Crystal  System  Theory  Remark  Thermochemical threshold energy at 0 K [eV]
gas-phase ion-pair dissociation e⁻ + CH₃F → CH₂F⁺ + H⁻ + e⁻  -  r2SCAN-D4//ωB97X-D3(BJ)  not checked against measurements  12.64
gas-phase dissociative ionization e⁻ + AuCl(CNMe) → Au(CNMe) + Cl⁺ + 2 e⁻  CNMe: methyl isocyanide  CCSD(T)//ωB97X-D3(BJ)  not checked against measurements  17.63